First-principles data

K2NiF4-type Ba2ZrO4, +3% uniaxial strain parallel to [001]
functional: HSEsol
theoretical smallest direct gap: 4.857 eV
median optical transition energy: 9.850 eV

CsAgCdSe2 (#119)
functional: PBEsol
theoretical smallest direct gap: 0.751 eV

BaYCuS3 (Cmcm)
functional: r²SCAN
theoretical smallest direct gap: 1.610 eV

K3TaSeTe3 (#160), -1% uniaxial strain parallel to [0001]
functional: PBEsol
theoretical smallest direct gap: 1.270 eV

gold trichloride (AuCl3) (#14)
functional: HSE06+D3(BJ)
theoretical smallest direct gap: 2.519 eV
median optical transition energy: 6.011 eV

InAl7As7P (#8), at 2 GPa
functional: HSE06
theoretical smallest direct gap: 2.076 eV

MoPt2Se5Te (#8), +1.5% uniaxial strain parallel to [010]
functional: LDA
remark: doubtful: the gap is so narrow that the bands may be crossed or inverted
theoretical smallest direct gap: 0.017 eV

Rb4SnPb3Br12 (#87)
functional: HSE03
theoretical smallest direct gap: 2.029 eV

Al2PAs (#31), +2.4% strain along the [010] axis, no transverse cell relaxation
functional: evGW0@r2SCAN
theoretical smallest direct gap: 2.568 eV

Sc3InTe6 (#160)
functional: r2SCAN-L
theoretical smallest direct gap: 1.104 eV

K2Li4SbAs (#25)
functional: HSE06
theoretical smallest direct gap: 1.294 eV
median optical transition energy: 4.321 eV

B6As5Sb (#6), (100) in-plane biaxial strain of -3%
functional: HSE06
theoretical smallest direct gap: 1.629 eV
directional harmonic mean hole mass ⟨1/mh*⟩⁻¹: 0.236 mₑ
strain energy per atom: 30.21 meV per atom
mean biaxial stress (tension positive): -11.79 GPa

CaAl2As2 (#166), sheared by +1.8% between the [1-100] and [11-20] axes
functional: CAM-B3LYP
theoretical smallest direct gap: 4.104 eV

potassium niobium oxide (KNbO3) (#99), sheared by +5.4% between the [110] and [001] axes
functional: evGW@r2SCAN
theoretical smallest direct gap: 5.224 eV

Mg2HgBeTe4 (#156)
functional: HSE06
theoretical smallest direct gap: 1.625 eV
median optical transition energy: 5.557 eV

C4H4I2CdN2 (C2/c)
functional: HSE06+D3(BJ)
theoretical smallest direct gap: 2.892 eV

double perovskite Ba2CdWO6
functional: PBEsol
theoretical smallest direct gap: 3.273 eV

In3Ga2AsSb4 (#44)
functional: HSE06
theoretical smallest direct gap: 0.186 eV

Cd2Zn4S2TeSe3 (#8), -2% uniaxial strain parallel to [001]
functional: PBEsol
theoretical smallest direct gap: 0.824 eV

NaBaHgBi (#216), (111) in-plane biaxial strain of +0.5%
functional: HSE06
theoretical smallest direct gap: 1.067 eV
strain energy per atom: 0.111 meV per atom
mean biaxial stress (tension positive): 0.183 GPa

Cu4InGaAl2S8 (#38), +2% uniaxial strain parallel to [100]
functional: PBEsol+D3
theoretical smallest direct gap: 0.748 eV

C2H6Zn (#14), at 4 GPa
functional: GW (G0W0 from r2SCAN)
theoretical smallest direct gap: 6.526 eV

HfSn2S2Se4 (#8), +2.4% strain along the [010] axis, no transverse cell relaxation
functional: optPBE-vdW
theoretical smallest direct gap: 0.803 eV

Ga4Al3P2As5 (#160)
functional: mTASK
theoretical smallest direct gap: 1.972 eV

Sr3AsClBr2 (#123), (001) in-plane biaxial strain of -0.5%
functional: WC
theoretical smallest direct gap: 1.446 eV

KRbSe2O8F2 (#1), (010) in-plane biaxial strain of -3%
functional: HSE06
theoretical smallest direct gap: 5.706 eV

InPO4 (P6222)
functional: evGW@r2SCAN
theoretical smallest direct gap: 7.401 eV

MgCd4S4Se (#44)
functional: HSE06
theoretical smallest direct gap: 2.270 eV

Sr3ZrTi2O9 (#65), at 6 GPa
functional: PBEsol
theoretical smallest direct gap: 2.530 eV

Sn3SiS4Se4 (#10), (100) in-plane biaxial strain of +1.5%
functional: vdW-DF-cx
theoretical smallest direct gap: 0.974 eV

Si2CN4 (Aea2)
functional: HSE06
theoretical smallest direct gap: 5.874 eV

C4H5F3O3 (#2), at 4.5 GPa
functional: HSE06+D3
theoretical smallest direct gap: 6.804 eV